According to PBEsol, the (10-10) surface of AuCuSn2 (space group P-3m1) (11.0 Å film) has a surface energy of 0.8 J/m2. According to PBE, the (010) surface of GeSiN2O (space group Cc) (11.4 Å film) has a surface energy of 1.7 J/m2. At the PBE level, the (100) surface of WP2 (space group C2/m) (7.4 Å film) (remark: doubtful: it includes the strain energy of another functional's geometry) shows a surface energy of 1.6 J/m2. According to PBEsol, the (111) facet of cubic silver(I) oxide (slab thickness = 5.4 Å) has a surface energy of 0.6 J/m2. At the PBE level, the (0001) facet of C40 molybdenum disilicide (slab thickness = 11.0 Å) (remark: doubtful: it includes the strain energy of another functional's geometry) shows a surface energy of 2.0 J/m2. According to revPBE, the (001) facet of C49 titanium disilicide (space group Cmcm) (slab thickness = 10.6 Å) (remark: doubtful: it includes the strain energy of another functional's geometry) has a surface energy of 1.5 J/m2. At the PBEsol level, the (10-10) surface of In3Al3SbP2As3 (space group P31m) (12.4 Å film) shows a surface energy of 0.6 J/m2. According to LDA, the (010) surface of MgZnO2 (space group Pmc21) (11.2 Å film) (remark: doubtful: it includes the strain energy of another functional's geometry) has a surface energy of 1.5 J/m2. According to r2SCAN, the (100) facet of ZrTiGe₂Si₂ (space group C2) (slab thickness = 6.6 Å) has a surface energy of 1.6 J/m2. In experiments on Si3N4 (phase not stated), the mean surface energy is 1.8 J/m² (clean powder surface). According to revPBE+D3(BJ), the (0001) facet of beta-silicon nitride (space group P6₃/m) (slab thickness = 5.8 Å) (remark: doubtful: it includes the strain energy of another functional's geometry) has a surface energy of 3.1 J/m2. In experiments on NaCl (Fm-3m), the surface energy is 0.3 J/m² (single crystal). According to PBEsol, the (110) facet of rock-salt sodium chloride (slab thickness = 5.9 Å) has a surface energy of 0.4 J/m2. At the PET-OMat-S (machine-learned potential) level, the (11-20) surface of CoNi2Si6 (space group P-3m1) (5.7 Å film) shows a surface energy of 1.4 J/m2.